Calculated properties

With r²SCAN+rVV10 with HSE06 band edges, we obtain for monolayer Ca(OH)$_{2}$ stacked on monolayer HfS$_{2}$ an electron barrier from the lower sheet into the upper of 3.82 eV.
Calculations on monolayer ZrNI stacked on monolayer WSi$_{2}$N$_{4}$ with r²SCAN+rVV10 with HSE06 band edges yield an electron barrier from the lower sheet into the upper of -1.23 eV.
Calculations on monolayer SnO stacked on monolayer MoSTe with r²SCAN+rVV10 with HSE06 band edges yield an electron barrier from the lower sheet into the upper of 1.11 eV.
Calculations on monolayer WTeSe stacked on monolayer WSTe with r²SCAN+rVV10 with HSE06 band edges yield an electron barrier from the lower sheet into the upper of -0.879 eV.